Calculations on MnIrRhSn [Pmmm] (on the lattice of MnCoIrSn) with PBEsol yield a net magnetization of 1.0 Bohr magnetons per atom.